Q: What does r²SCAN molecular dynamics give for one impact of a neutral 25 eV Br atom on Si(100)-(2×1):Br with one Br per dimer Si atom (impinging along the normal, aimed 0.1 Å from the highest Si, with the line 0.77 Å from an Br atom 2.1 Å over the top and 0.10 Å from an Si atom in the top level, surface at 0 K, depths below the host's highest atom (above it negative)) (remark: one trajectory, not a mean)?
A: The depth of the impinging particle after 1.2 fs of simulation time is -6.06 angstrom, the depth of the impinging particle after 9.2 fs of simulation time is -5.43 angstrom, the depth of the impinging particle after 17.3 fs of simulation time is -4.80 angstrom, the depth of the impinging particle after 25.4 fs of simulation time is -4.17 angstrom, the depth of the impinging particle after 34.2 fs of simulation time is -3.55 angstrom and the depth of the impinging particle after 37.3 fs of simulation time is -3.38 angstrom.